Simulation summary

cubic Ni7 W1 (No. 225) was studied in AM05, where its net magnetization equals 0.00 μB per atom.
Cu3Au-type TiPt3 (-1% uniaxial strain along [001]) was studied in TPSS, where its electronic DOS in a window of about ±0.2 eV centered on the Fermi energy equals 0.473 states/eV per atom, its average Fermi velocity equals 2.413 10⁵ m/s, its strain-induced change in total energy equals 1.117 meV/atom and its σ (uniaxial, tension positive) equals -2.215 GPa.
triclinic Ag2 Ga2 Mg1 Y2 (No. 2) (C2/m order) was studied in HSE06 hybrid DFT, where its calculated band gap equals 0.00 eV.
tetragonal Pd8 W1 (No. 139) (+1.2% shear strain between [100] and [001]) was studied in DFT (PBEsol), where its electronic DOS in a window of about ±0.2 eV centered on the Fermi energy equals 0.771 states/eV per atom, its strain-induced change in total energy equals 0.720 meV/atom and its shearing stress equals 1.338 GPa.